monoclinic HfO2, Y_Hf–Ti_Hf center, charge 0, spin 1/2, about C1 symmetry, nucleus: O with 3 Hf at 2.04 to 2.15 Å, 2.69 Å from the atom with the most spin by PBEsol on HSE06 geometries (remark: a lower, rearranged state exists) => ¹⁷O isotropic hyperfine coupling constant -3.30 MHz, anisotropic ¹⁷O hyperfine coupling constant b (A∥ = a + 2b) -8.30 MHz, ¹⁷O quadrupolar coupling constant C_Q -0.47 MHz, Voronoi atomic spin population ρ 0.052 electrons
monoclinic ZrO2 [P2_1/c], Ta_Zr–Mg_Zr center, charge -2, spin 1/2, about C1 symmetry, nucleus: O with 3 Zr at 2.13 to 2.27 Å and 1 Ta at 2.19 Å, 2.19 Å from the atom with the most spin by HSE06 hybrid DFT => ¹⁷O isotropic hyperfine coupling constant 0.68 MHz, anisotropic ¹⁷O hyperfine coupling constant b (A∥ = a + 2b) -3.85 MHz, ¹⁷O quadrupolar coupling constant C_Q -1.05 MHz, η_EFG 0.87, Voronoi atomic spin population ρ 0.040 electrons, spin-up minus spin-down p occupation in the atom's PAW sphere 0.008 electrons
alpha-Al2O3 [R-3c], N_O–F_O center, charge +1, spin 1/2, about C1 symmetry, nucleus: O with 4 Al at 1.85 to 2.02 Å, 2.64 Å from the atom with the most spin by r2SCAN on HSE06 geometries (remark: in a test radical the isotropic part was over 25% off the all-electron value) => ¹⁷O isotropic hyperfine coupling constant -15.7 MHz, anisotropic ¹⁷O hyperfine coupling constant b (A∥ = a + 2b) -7.49 MHz
ordered Hf0.5Zr0.5O2 [Pc], Sr_Hf–Sc_Hf center, polar orthorhombic phase, Hf and Zr in alternate (001) planes, charge 0, spin 1/2, about C1 symmetry, nucleus: O with 1 O at 2.08 Å, 1 Hf at 2.10 Å, 1 Zr at 2.12 Å and 1 Sr at 2.32 Å, with the most spin by PBEsol on HSE06 geometries (remark: a lower, rearranged state exists) => ¹⁷O isotropic hyperfine coupling constant -37.9 MHz, anisotropic ¹⁷O hyperfine coupling constant b (A∥ = a + 2b) -79.4 MHz, ¹⁷O quadrupolar coupling constant C_Q -7.55 MHz, Voronoi atomic spin population ρ 0.505 electrons
MgO [Fm-3m], Li on Mg's site next to Ti on Mg's site, charge 0, spin 1/2, about Cs symmetry, nucleus: O with 1 Ti at 1.97 Å, 4 Mg at 2.08 to 2.18 Å and 1 Li at 2.24 Å, 1.97 Å from the atom with the most spin by PBEsol on HSE06 geometries => ¹⁷O isotropic hyperfine coupling constant 2.31 MHz, anisotropic ¹⁷O hyperfine coupling constant b (A∥ = a + 2b) -0.58 MHz, ¹⁷O quadrupolar coupling constant C_Q 0.52 MHz, Voronoi atomic spin population ρ -0.008 electrons
monoclinic Ga2O3, Zr_Ga–Fe_Ga center, charge +1, spin 5/2, on the Ga site with 6 O at a mean 2.00 Å and the Ga site with 6 O at a mean 2.00 Å, about C1 symmetry, nucleus: O with 2 Ga at 1.84 to 1.95 Å and 1 Fe at 1.92 Å, 1.92 Å from the atom with the most spin by HSE06 hybrid DFT => ¹⁷O isotropic hyperfine coupling constant -14.0 MHz, anisotropic ¹⁷O hyperfine coupling constant b (A∥ = a + 2b) -2.64 MHz, ¹⁷O quadrupolar coupling constant C_Q 4.17 MHz, η_EFG 0.78, Voronoi atomic spin population ρ 0.157 electrons, s-projected spin magnetization within the atom's PAW sphere 0.009 electrons